DFT results

* monoclinic ordered Al0.75In0.25N (No. 8): GGA-PBEsol mean distance from In to its 4 nearest neighbours 2.097 Å, mean distance from Al to its 4 nearest neighbours 1.922 Å